{"compound": "hexagonal intermetallic YSc6Mg", "space_group": "P-6m2", "method": "r²SCAN", "theoretical band gap [eV]": 0.00}
{"compound": "monoclinic silver mercury bromide (AgHg2Br6)", "space_group": "C2/c", "method": "r2SCAN+rVV10", "number of electrons in occupied 4d states per Ag atom": 9.6, "occupied Ag 4d band center relative to the valence band maximum [eV]": -3.61, "number of electrons in occupied 5d states per Hg atom": 9.9, "occupied Hg 5d band center relative to the valence band maximum [eV]": -6.09, "number of electrons in occupied 4p states per Br atom": 5.4, "occupied Br 4p band center relative to the valence band maximum [eV]": -1.99}
{"compound": "ZnHfO3", "space_group": "R-3c", "method": "r²SCAN", "bulk modulus B_0 [GPa]": 204}
{"compound": "monoclinic intermetallic HfPd2Au4", "space_group": "C2/m", "method": "r²SCAN", "modulus of rigidity (G) [GPa]": 48.8, "Young's modulus [GPa]": 133, "Poisson's ratio ν": 0.37, "density ρ [g/cc]": 16.5, "bulk modulus B [GPa]": 166, "elastic anisotropy (universal index)": 0.94}
{"compound": "CaZr3N4", "space_group": "P63/mmc", "method": "r²SCAN", "remark": "metallic, and in good metals electrons carry most of the heat", "Pugh's ratio B/G": 1.49, "longitudinal wave velocity [km s⁻¹]": 8.12, "transverse wave speed c_T [km s⁻¹]": 4.84, "average speed of sound [km s⁻¹]": 5.36, "θ_Debye [K]": 685, "amorphous limit of the lattice thermal conductivity [W/(m·K)]": 1.8}
{"compound": "Ca3In2Sn4", "space_group": "C2/m", "method": "r²SCAN", "elastic constant C46 [GPa]": 8.6}
{"compound": "triclinic Ca2Cr(PO4)2·2H2O", "space_group": "P-1", "method": "r2SCAN+U", "saturation magnetic polarisation J_s [T]": 0.24}
{"compound": "orthorhombic sodium manganese scandium telluride (NaMnScTe3)", "space_group": "Cmcm", "method": "r2SCAN+rVV10", "energy above the convex hull [meV/atom]": 46, "E_coh [eV/atom]": 3.80, "density ρ [g/cc]": 4.94, "formation energy E_f calculated with spin–orbit coupling (SOC) [eV/atom]": -1.075}